{"compound": "CuCoVO4", "space_group": "Cmcm", "method": "PBE+U", "length of lattice vector a [Å]": 5.812, "b-axis length [Å]": 8.728, "unit-cell parameter c [Å]": 6.290}
{"compound": "Cu5CoPd3Pt", "space_group": "Pmm2", "method": "HSE06 hybrid DFT", "remark": "doubtful: it includes the strain energy of another functional's geometry", "ΔEf [eV/atom]": -0.15}
{"compound": "Pb2NbO4", "space_group": "I4/mmm", "method": "BEEF-vdW", "ΔEf [eV/atom]": -1.75}
{"compound": "Fe6InGe", "space_group": "P4/mmm", "system": "shear strain of +4.5% between the [110] and [001] directions", "method": "PBEsol+DMFT", "largest local d moment surviving at long times in the paramagnet [Bohr magnetons]": 1.925, "instantaneous d-shell moment (maximum over sites) [Bohr magnetons]": 2.376}
{"compound": "WGe2", "space_group": "I4/mmm", "system": "-2.4% biaxial strain parallel to (110)", "method": "optB88-vdW", "average volume per atom [Å3/atom]": 15.3}
{"compound": "C2H6N4Se2", "space_group": "P21/c", "method": "r²SCAN+D3(BJ)", "ΔEf [eV/atom]": 0.04}
{"compound": "CrPt2", "space_group": "Cm", "method": "DFT-LDA", "remark": "doubtful: the run may have ended in a false, metastable or unconverged electronic or spin state", "maximum site-projected spin moment [Bohr magnetons]": 0.012}
{"compound": "V5C3P2", "space_group": "R-3m", "system": "at the lattice parameters of Ti5C3P2", "method": "vdW-DF-cx", "electronic DOS in a window of about ±0.2 eV centered on the Fermi energy [states/eV per atom]": 0.737}